Calculated properties

GeSeF (space group C2/m) by r2SCAN+SOC → r2SCAN gap with the coupling 1.81 eV
BaInSb (space group P3m1, trigonal) by r2SCAN+SOC → r2SCAN gap with the coupling 0.52 eV
Ac<sub>2</sub>SbH<sub>3</sub> (space group C2/m, monoclinic) by r2SCAN+SOC → r2SCAN gap with the coupling 1.14 eV
SrMgH<sub>4</sub> (space group Cmc2<sub>1</sub>, orthorhombic) by r2SCAN+SOC → r2SCAN gap with the coupling 3.20 eV